Computed values

DFT-r2SCAN run on YNi4In intermetallic in #216, neutral Y-on-In antisite defect (YIn), 24-atom cell finished: density of states within about 0.4 eV of the Fermi level = 0.732 states/eV per atom
DFT-HSE06 run on NbV4In intermetallic in #216, neutral Nb-on-In antisite defect (Nb_In), 24-atom cell finished: density of states within about 0.4 eV of the Fermi level = 0.829 states/eV per atom
DFT-r2SCAN run on ZrW2MoN2 (zirconium tungsten molybdenum nitride) in #99, B dopant on a N site (BN) (next to 1 Mo and 5 W), 12.5% B finished: density of states within about 0.4 eV of the Fermi level = 0.605 states/eV per atom
DFT-HSE06 run on MnFe2Co3Ni6 intermetallic in #10, Ag dopant on a Fe site (AgFe), 1 in 4 finished: density of states within about 0.4 eV of the Fermi level = 0.324 states/eV per atom, spin polarisation near the Fermi level = -34.08 %, net spin moment of the cell = 36.51 μB, largest spin moment on one atom = 3.753 μB
DFT-r2SCAN run on Pd7GaAs2 (palladium gallium arsenide) in #139 finished: density of states within about 0.4 eV of the Fermi level = 0.359 states/eV per atom
r2SCAN+D3(BJ)-ATM run on V8Ga2C3N3 in #164, B dopant on a C site (B_C) (site 1 of 2), 11.1% B finished: density of states within about 0.4 eV of the Fermi level = 0.605 states/eV per atom
DFT-r2SCAN run on CuNb2Se6, Sb substituting for Se (site 2 of 3) in a sheet, 1 in 18 finished: density of states within about 0.4 eV of the Fermi level = 0.379 states/eV per atom
DFT-PBEsol run on Co4Pd2Ni in R3m, Ir substituting for Co (next to 9 Co and 3 Ni), 6.25% Ir finished: density of states within about 0.4 eV of the Fermi level = 1.187 states/eV per atom, spin polarisation near the Fermi level = -56.14 %, net spin moment of the cell = 31.5 μB, largest spin moment on one atom = 1.877 μB
DFT-r2SCAN run on Sr3Zn11 intermetallic in #12 finished: density of states within about 0.4 eV of the Fermi level = 0.386 states/eV per atom
DFT-PBEsol run on KLaFe2O6 (potassium lanthanum iron oxide) in #123, Co dopant on a Fe site (CoFe), 1 in 8 finished: density of states within about 0.4 eV of the Fermi level = 0.309 states/eV per atom, spin polarisation near the Fermi level = -25.95 %, net spin moment of the cell = 23.34 μB, largest spin moment on one atom = 2.453 μB
DFT-r2SCAN run on alpha-Sr2VO4, Ga dopant on a vanadium site (Ga_V), 1 in 5 finished: density of states within about 0.4 eV of the Fermi level = 0.186 states/eV per atom, spin polarisation near the Fermi level = 94.75 %, net spin moment of the cell = 3 μB, largest spin moment on one atom = 0.643 μB
DFT (LDA) run on Ti2CoNiGe2 (titanium cobalt nickel germanide) in #26 finished: density of states within about 0.4 eV of the Fermi level = 0.753 states/eV per atom
DFT-HSE06 run on Ti3NbN (titanium niobium nitride) in #166, W dopant on a Nb site (WNb), 1 in 7 finished: density of states within about 0.4 eV of the Fermi level = 0.425 states/eV per atom
HISS run on YScZn6 intermetallic in #123 finished: density of states within about 0.4 eV of the Fermi level = 0.245 states/eV per atom
MGGAC run on MgLa3Al2 intermetallic in #164 finished: density of states within about 0.4 eV of the Fermi level = 0.585 states/eV per atom
OFR2 run on BaBi4O6Br2 in I4/mmm (remark: doubtful) finished: density of states within about 0.4 eV of the Fermi level = 0.173 states/eV per atom
N12 run on CuFeS2 (copper iron sulfide) in #122 (remark: not the ground state; doubtful) finished: density of states within about 0.4 eV of the Fermi level = 0.806 states/eV per atom
r2SCAN+SOC run on Ti3AgCu4 intermetallic in #25, neutral Ag vacancy (VAg), 32-atom cell finished: density of states within about 0.4 eV of the Fermi level = 0.797 states/eV per atom
DFT-PBEsol run on CeSnS4 (cerium tin sulfide) in #123 finished: density of states within about 0.4 eV of the Fermi level = 0.745 states/eV per atom
DFT-PBEsol run on YbPdPb intermetallic in #189, Zr dopant on an Yb site (ZrYb), 1 in 9 (remark: doubtful: the average over energy may be far from the value at the Fermi level itself, and can even change the other way) finished: density of states within about 0.4 eV of the Fermi level = 4.096 states/eV per atom
DFT-PBEsol run on BaZn2GaP in I4mm, neutral P vacancy, 25-atom cell finished: density of states within about 0.4 eV of the Fermi level = 0.288 states/eV per atom
DFT-PBEsol run on calcite-type TiBO3, Zr dopant on a Ti site (ZrTi), 1 in 8 finished: density of states within about 0.4 eV of the Fermi level = 0.501 states/eV per atom, spin polarisation near the Fermi level = 95.23 %, net spin moment of the cell = 8 μB, largest spin moment on one atom = 0.890 μB
DFT-PBEsol run on Nb3Ru4Cu in I4/mmm, neutral Cu-on-Nb antisite (14-fold site), 32-atom cell finished: density of states within about 0.4 eV of the Fermi level = 0.491 states/eV per atom
DFT-PBEsol run on Mg2Cu3Zn in P63/mmc, Au substituting for Zn, 1 in 6 finished: density of states within about 0.4 eV of the Fermi level = 0.354 states/eV per atom
DFT-PBEsol run on V2Cr2GaSe8 (vanadium chromium gallium selenide) in #44, neutral Cr vacancy (Vac_Cr), 26-atom cell finished: density of states within about 0.4 eV of the Fermi level = 0.428 states/eV per atom, spin polarisation near the Fermi level = -19.76 %, net spin moment of the cell = 9.575 μB, largest spin moment on one atom = 2.450 μB
SOGGA run on infinite-layer SrCuO2, La dopant on a Sr site (LaSr), 1 in 8 finished: density of states within about 0.4 eV of the Fermi level = 0.171 states/eV per atom
DFT-r2SCAN run on Ba2Cu6P3 (barium copper phosphide) in #189 finished: density of states within about 0.4 eV of the Fermi level = 0.224 states/eV per atom
DFT-HSE06 run on D024 TiPt3, Cd dopant on a Ti site (CdTi) (site 2 of 2), 1 in 8 finished: density of states within about 0.4 eV of the Fermi level = 0.346 states/eV per atom
OFR2 run on TiCrCo10 intermetallic in #1 (remark: doubtful) finished: density of states within about 0.4 eV of the Fermi level = 1.070 states/eV per atom, spin polarisation near the Fermi level = -27.06 %, largest spin moment on one atom = 1.846 μB
DFT-PBEsol run on FeTeS in #10 finished: density of states within about 0.4 eV of the Fermi level = 0.662 states/eV per atom
DFT (LDA) run on Ti2CrAg in P4/mmm, Fe substituting for Cr, 12.5% Fe finished: density of states within about 0.4 eV of the Fermi level = 0.983 states/eV per atom
DFT-HSE06 run on Ca2Ni4ZnP3 (calcium nickel zinc phosphide) in #21 finished: density of states within about 0.4 eV of the Fermi level = 0.355 states/eV per atom